Simulation summary

| formula | space group | system | theory | remark | average electron effective mass [m0] |
|---|---|---|---|---|---|
| B2 magnesium oxide | - | under 12 GPa | DFT-r2SCAN | - | 0.33 |
| CaGa₂SSe₃ | P1, No. 1 | - | mBJ | - | 0.41 |
| W₂S₃Se | Cm, No. 8 | +1.2% (100) biaxial strain | rev-vdW-DF2 | - | 0.55 |
| HP-bismuth oxide | P31c, No. 159 | - | DFT-r2SCAN | - | 0.33 |
| carbon dioxide | Cmce, No. 64 | under 0.5 GPa | DFT-r2SCAN | - | 0.70 |
| C28H24N2O4S4 | P-1 | at 1.5 GPa | HLE16 | - | 2.11 |
| Ga₂Te₂ClBr | Cm, No. 8 | constrained to the Al₂Te₂ClBr lattice | rVV10 | - | 0.29 |
| C14N2H6TeSe | P1 | - | mTASK | doubtful | 0.41 |